Simulation summary

When one impact of a neutral 25 eV Ne atom on β-Si3N4(0001), bare and reconstructed (incident along the normal, aimed at a point 0.1 Å from the highest Si atom, on a line that passes 0.10 Å from Si 0.6 Å below the top and 1.66 Å from N at the top, slab at 0 K, at the moment of the greatest force on the projectile) is calculated with PBEsol on r2SCAN geometries (remark: not checked against measurements; one trajectory, not a mean), the relative potential energy (reference: substrate at rest, projectile far from the surface) is 16.63 eV. When one impact of a neutral 25 eV Ar atom on Si(100)-(2×1), with one H on each dimer atom, after adding 5.1 HF per nm² (incident along the normal, aimed at a point 0.1 Å from the highest Si atom, on a line that passes 1.17 Å from H 1.0 Å above the top and 1.29 Å from H 0.5 Å above the top, slab at 0 K, at the moment of the greatest force on the projectile) is calculated with RPBE on r2SCAN geometries (remark: not checked against measurements; one trajectory, not a mean), the relative potential energy (reference: substrate at rest, projectile far from the surface) is 12.32 eV.